Simulation summary

[HSEsol] ZrPtSe4 in C2/m, sheet, 2 layers: E_vac − E_VBM = 5.75 eV
[rMS-RPBEl] rhombohedral sodium azide (10-10), thickness t = 8.4 Å: E_vac − E_VBM = 3.96 eV
[vdW-DF2] monoclinic LuBiO4 (001) in P2/c, monoclinic, thickness t = 8.1 Å: E_vac − E_VBM = 7.59 eV
[HSE06] tetragonal LaZnSi (100) in I-4m2, tetragonal, thickness t = 4.2 Å (remark: doubtful: this k-mesh is coarse for a metal): E_vac − E_VBM = 2.96 eV
[optB86b-vdW] orthorhombic KPbF2Br (110) in Cmcm, orthorhombic, thickness t = 10.8 Å: E_vac − E_VBM = 5.52 eV
[PBEsol] monoclinic CuGaSTe (010) in Cc, monoclinic, thickness t = 4.0 Å: E_vac − E_VBM = 5.44 eV
[LAK] rhombohedral NaYTl2Cl6 (11-20) in R-3, rhombohedral, thickness t = 11.3 Å: E_vac − E_VBM = 7.23 eV
[r2SCAN] GaAlN2 in Pna21, (010) surface, 9.4 Å film: E_vac − E_VBM = 6.03 eV
[PBEsol] MgCd3SSe3 in Cm, (010) surface, 4.2 Å film: E_vac − E_VBM = 6.08 eV
[HSE06] monoclinic BaScAuSe3 (010) in P2_1/m, monoclinic, thickness t = 8.1 Å: E_vac − E_VBM = 5.36 eV
[vdW-DF-C09] rhombohedral Sr2SeBr2 in R-3m, rhombohedral, two-dimensional crystal, 3 ML: E_vac − E_VBM = 6.86 eV
[HSE06] NdSF in P4/nmm, (100) surface, 3.9 Å film: E_vac − E_VBM = 7.11 eV
[TM] orthorhombic InAlS3 in Cmc2_1, orthorhombic, two-dimensional crystal, 1L: E_vac − E_VBM = 6.95 eV
[MS-PBEl] tetragonal TiSiC2 (100) in P-4m2, tetragonal, thickness t = 7.9 Å: E_vac − E_VBM = 4.24 eV
[mBEEF] In2GaP2Sb in Imm2, (010) surface, 6.3 Å film: E_vac − E_VBM = 4.86 eV
[HSE06] ZrSi2O6 in C2/c, (001) surface, 5.1 Å film: E_vac − E_VBM = 8.23 eV
[r2SCAN] monoclinic CsClF2 (010) in C2/m, monoclinic, thickness t = 12.1 Å: E_vac − E_VBM = 6.37 eV
[r2SCAN] WSSe in Pnma, sheet, 2 layers: E_vac − E_VBM = 5.28 eV
[r2SCAN] cubic RbKCl2 (110) in Fm-3m, cubic, thickness t = 5.4 Å: E_vac − E_VBM = 5.82 eV
[HSE06+D3(BJ)] monoclinic TiS2 (titanium disulfide) in C2/m, monoclinic, two-dimensional crystal, 3 ML (remark: doubtful: this k-mesh is coarse for a metal): E_vac − E_VBM = 6.27 eV
[TPSS] tetragonal CsKPdH2 (110) in I4mm, tetragonal, thickness t = 12.0 Å: E_vac − E_VBM = 2.84 eV
[WC] trigonal RbKAg2Te2 (11-20) in P-3m1, trigonal, thickness t = 11.8 Å: E_vac − E_VBM = 4.14 eV
[r2SCAN] Ge3Si2C in P3m1, (11-20) surface, 3.7 Å film: E_vac − E_VBM = 5.05 eV
[HSE06] YZnPS, neutral P-on-S antisite in a sheet, 32-atom cell (remark: doubtful): E_vac − E_VBM = 6.49 eV
[PBEsol] tetragonal RbKCaH4 (100) in I4mm, tetragonal, thickness t = 4.4 Å: E_vac − E_VBM = 4.02 eV
[LDA] ZrSnSSe3 in Pm, sheet, 2 layers (remark: doubtful): E_vac − E_VBM = 6.17 eV
[r²SCAN+rVV10] monoclinic Rb2ZrCl2I4 (001) in C2/m, monoclinic, thickness t = 12.8 Å: E_vac − E_VBM = 5.84 eV
[r2SCAN] Ba2CdBi2 in Cmc21, (100) surface, 5.0 Å film: E_vac − E_VBM = 2.77 eV
[HSE06] CdCl2-type cobalt chloride in R-3m, rhombohedral, two-dimensional crystal, 3 ML: E_vac − E_VBM = 8.13 eV
[mBEEF] CsSbF4 in C2, (100) surface, 7.5 Å film: E_vac − E_VBM = 7.16 eV
[r2SCAN] monoclinic Y2CrMnO6 (010) in P2_1/c, monoclinic, thickness t = 5.6 Å (remark: not the ground state): E_vac − E_VBM = 4.61 eV
[r2SCAN] GeP (germanium phosphide), two-dimensional crystal: E_vac − E_VBM = 6.00 eV